DFT results

| Crystal | Symmetry | Functional | Result | experimental value |
|---|---|---|---|---|
| MnYGe | Pnma, No. 62 | DFT-r2SCAN | incompressibility 82 GPa | - |
| Aurivillius-phase Ti4Bi4BaO15 | Cmc2_1, No. 36 | DFT-HSE06 | calculated energy band gap 4.11 eV | optical gap = 3.2 eV (orthorhombic Aurivillius, direct, UV-vis absorption) |